[r2SCAN on HSE06 geometries] wurtzite AlN, germanium-vacancy pair (Ge_{Al}–V_{N}), charge -1, spin 1/2, about Cs symmetry, nucleus: N with 4 Al at 1.86 to 1.92 Å, 3.57 Å from the atom with the most spin, mean of 2 alike (remark: this charge is never the stable one; in a test radical the isotropic part was over 25% off the all-electron value): isotropic ¹⁴N hyperfine coupling a = 26.2 MHz, axial ¹⁴N hyperfine coupling b (A∥ = a + 2b) = 2.89 MHz